Computed values

1T-HfS2 [P-3m1], interstitial Ta / G0W0 from r²SCAN + r²SCAN+rVV10 relaxation energies (remark: a lower state may be missing; not converged with the cell's size; spin-orbit coupling matters here, and is left out; less sure for a partly filled d or f shell; a charge may not be stable; a doubtful quasiparticle; not checked against measurements) / (4+/3+) thermodynamic transition level above the valence band edge 0.72 eV
gas-phase reaction Be(OEt)2 → Be(OH)(OEt) + C2H4 / ωB97M-V//PBE0-D3(BJ) (remark: not checked against measurements) / enthalpy of reaction at 298 K 50.6 kJ mol⁻¹ / reaction Gibbs free energy at 298 K and 1 bar 3 kJ mol⁻¹ / reaction Gibbs free energy at 500 K and 1 bar -33 kJ mol⁻¹ / reaction Gibbs free energy at 700 K and 1 bar -69 kJ mol⁻¹
gaseous c-C4F6, name: hexafluorocyclobutene / PBE0-D3(BJ)//ωB97X-D3(BJ) (remark: this method's mean absolute error is over its lab check's limit) / adiabatic electron affinity (AEA) 0.63 eV
gaseous i-C3F7OCH3, name: heptafluoroisopropyl methyl ether / binary-encounter-Bethe (BEB) theory on Hartree-Fock orbitals with an ωB97M-V threshold (remark: not checked against measurements) / electron impact energy at maximum σ_ion 118 eV
dissociative electron attachment to gas-phase ZrCl3I yielding ZrCl3⁻ + I / B2GP-PLYP-D3(BJ)//ωB97X-D3(BJ) (remark: not checked against measurements; a ground state's spin is unsure; spin-contaminated) / thermochemical threshold at 0 K 2.26 eV
GaN [No. 186], hexagonal wurtzite, held at 2 GPa hydrostatic tension / RPBE / a-axis lattice constant 3.259 Å / unit-cell edge length c 5.308 Å
CF4 adsorbed on α-cristobalite SiO2(101) with 2.4 OSiMe3 and 2.4 OH per nm², coverage 0.61 per nm², intact / ωB97M-V//r²SCAN+rVV10 (remark: not checked against measurements; one of several forms of this termination) / adsorption energy (negative if bound) -0.29 eV
CoAl(110) slab with Al/Co termination carrying adsorbed Al(N(CH3)2)2 / rev-vdW-DF2 / Bader charge on the adsorbate (net) 0.24 e / ΔΦ_ads at an area of 0.91 nm² per adsorbate -1.20 eV / top harmonic vibrational frequency of the adsorbed species 2975 cm⁻¹
bare monoclinic-phase HfO2 (-111) substrate, Cl atom (bonded to 3 Hf of the surface) of the adsorbed product of the step HfCl3* → HfCl2* + Cl* (earlier: HfCl4 dissociates at its bond to Cl), adsorbate coverage of 0.76 per nm² / PBEsol ΔSCF on r²SCAN+rVV10 geometries (remark: its lab check passed, but had no case like this; the product may have lower forms) / Cl 2p3/2 core-level binding energy (CLBE, from the surface's pre-adsorption vacuum level, aligned to one measured peak) 203.85 eV
MgNiGe [No. 62] / RPBE + Boltzmann transport (remark: the same calculation in r2SCAN missed its lab check) / a-axis electron mean free path at 295 K, ρλ/ρph 6.42 nm / b-axis electron mean free path at 295 K, ρλ/ρph 7.36 nm / electron mean free path λ along c at 295 K, from the ρλ product and the phonon-limited resistivity 8.13 nm / a-axis electron mean free path at 295 K (current-weighted average) 7.71 nm / λe along b (current-weighted, T = 295 K) 8.60 nm / current-weighted electron MFP along c at 295 K 9.87 nm
electron-attachment-induced cleavage of vapor-phase IrF(CO) into neutral Ir(CO) and the atomic fluorine anion / CCSD(T)//ωB97X-D3(BJ) (remark: not checked against measurements) / thermochemical threshold at 0 K 0.74 eV
the aqueous cleavage of the Si-O bond of Si(CH3)2(OH)-OSi(OH)3 (a cluster model of a low-k organosilicate) by water, 3 further explicit waters, in pure water, associative path / PBE0-D3(BJ)/SMD//B3LYP-D4 (remark: this method missed its lab check) / ΔG‡(25 °C, largest rise from reactants or any earlier minimum) 129.1 kJ mol⁻¹ / log10(k_Eyring/s⁻¹) per bond at 25 °C in pure water -9.8
the gas-phase reaction Ga(NMe2)3 → GaH(NMe2)2 + MeN=CH2 / ωB97M(2)//PBE0-D3(BJ) (remark: not checked against measurements) / enthalpy of reaction at 298 K 111.8 kJ mol⁻¹
N on O's site in amorphous In-Ga-Zn oxide (In:Ga:Zn = 3:1:1), at an O site originally bonded to Zn at 2.00 Å, Zn at 2.06 Å, In at 2.12 Å, In at 2.21 Å, Fermi level at the conduction band minimum, against ½N2 and ½O2 / r²SCAN (remark: a learned potential made the glass; not checked against measurements, and a related check on crystals missed; a single hole may be bound too weakly; one site in one model) / formation energy of the defect in the 0 charge state 4.70 eV
reaction cyclo[CH(SiI3)CHCHCHCH]* → cyclo[CH(SiI2)CHCHCHCH]* + I* on Si-terminated hexagonal MoSi2(10-11) / harmonic transition-state theory on RPBE//rev-vdW-DF2 / 200 °C forward rate constant, log10(k/s⁻¹) 5.6 / 300 °C forward rate constant, log10(k/s⁻¹) 6.8 / 400 °C forward rate constant, log10(k/s⁻¹) 7.7 / log10 γ at 300 °C, γ = reaction probability per gas-surface collision -12.6
reaction chain-C6* → 2 CCC* on Si-terminated MnP-type RhSi(011) (axes b < a < c), chain-C6: a chain of bare carbon atoms / r²SCAN+rVV10//rev-vdW-DF2 (remark: the same calculation in rev-vdW-DF2 missed its lab check) / forward barrier Ea,fwd, referenced to the adsorbed reactant 1.50 eV
Rh deposition on an Rh(211) substrate by thermal ALD with sequential exposures to Rh(CH2CHCH2)3 and then O3, doses: 10 Pa for 2 s then 100 Pa for 10 s, with 5 s purges / a mean-field microkinetic model on optB88-vdW//rev-vdW-DF2 (worse than guessing on published processes) (remark: this model missed its lab check; every site acts as a step edge in the model; the precursor already loosens a ligand as it lands; the model has no sink for the precursor's carbon, so any that stays limits growth; saturation is unsure, as dense layers rebuild the surface; no growth of Rh, with solid RhO2 favoured; that may be false, as this functional puts deposition too far uphill) / net growth per cycle (GPC) of Rh at 100 °C 0.00 atoms/nm²
TaPtTe5 [No. 63], relaxed using the r2SCAN functional, a the shortest axis and c the longest / r²SCAN with spin–orbit coupling + Boltzmann transport with a constant mean free path (remark: not checked against measurements; without dispersion, so weakly bound layers or chains may lie too far apart) / transverse ordinary magnetoresistance Δρ/ρ0 (three-axis mean, B × mean free path = 100 T·nm) 2.6 % / transverse ordinary magnetoresistance Δρ/ρ0 (three-axis mean, B × mean free path = 1000 T·nm) 81 % / longitudinal orbital MR ratio [ρ(B) − ρ(0)]/ρ(0) at Bℓ = 100 T nm, three-axis mean 0.98 % / longitudinal orbital MR ratio [ρ(B) − ρ(0)]/ρ(0) at Bℓ = 1000 T nm, three-axis mean 11 %
(001)-(2×1) surface of Si, clean away from the reaction site, reaction Cl* + H* → HCl(g) (recombinative desorption) at the two atoms of one dimer (Si-Cl and Si-H), 2.36 nm² slab cell / rev-vdW-DF2//r²SCAN+rVV10 (remark: r2SCAN+rVV10 missed its lab check on barriers; no saddle was found) / activation energy Ea 2.66 eV
gaseous FeCp(CO), name: carbonyl(cyclopentadienyl)iron / PBE0-D3(BJ)//ωB97X-D3(BJ) (remark: not checked against measurements) / ionization energy without geometry relaxation 7.35 eV / vertical EA 0.28 eV / adiabatic electron affinity (AEA) 0.57 eV / first VDE of the corresponding monoanion 0.73 eV
fluorinated wz-ZnO(10-10) (11.9 F/nm²) with adsorbed H2O, molecularly adsorbed at 0.75 per nm² / rev-vdW-DF2//r²SCAN+rVV10 (remark: not checked against measurements; the surface is metastable, as it has a lower form) / adsorption energy (negative if bound) -0.70 eV
gaseous In(OAc), name: (acetato)indium / binary-encounter-Bethe (BEB) theory on Hartree-Fock orbitals with an ωB97M-V threshold (remark: not checked against measurements) / electron collisional ionisation rate coefficient in a Maxwellian plasma with kT_e = 2 eV 3.1e-16 m³/s / electron collisional ionisation rate coefficient in a Maxwellian plasma with kT_e = 3 eV 2.2e-15 m³/s / electron collisional ionisation rate coefficient in a Maxwellian plasma with kT_e = 5 eV 1.3e-14 m³/s / electron collisional ionisation rate coefficient in a Maxwellian plasma with kT_e = 10 eV 6.8e-14 m³/s
clean TiN(100) surface, surface Ti atom (bonded to 5 N, and to Si of the adsorbate; level with the adsorbate-free surface's top heavy atom) beside reacted SiH2Cl2 (split into ClH2Si (on Ti) and Cl (on Ti)), adsorbate coverage of 0.86 per nm² / PBEsol ΔSCF on r²SCAN+rVV10 geometries (remark: its lab check passed, but had no case like this; its calibration, in a metal, may not carry over; other products may be lower) / Ti 2p3/2 core-electron binding energy (CEBE) from EF on a scale anchored to one measured line 454.74 eV
an isolated pair of neutral H and Mn atoms, lowest electronic state found, positive if the Mn end is positive / scalar-relativistic r²SCAN / dipole at 0.25 Å internuclear separation 0.73 D / dipole at 0.3 Å internuclear separation 0.81 D / dipole at 0.35 Å internuclear separation 0.89 D / dipole at 0.4 Å internuclear separation 0.98 D / dipole at 0.45 Å internuclear separation 1.07 D / dipole at 0.5 Å internuclear separation 1.16 D